formula	space group	system	functional	V/N [Å³/atom]
Sr2YAgSe4	P2/m	at 2 GPa	PBEsol	25.4